{"formula": "RuTe2", "sg": "Pa-3", "xc": "PBE", "remark": "doubtful: the gap is so narrow that the bands may be crossed or inverted", "calculated minimum direct band gap [eV]": 0.304}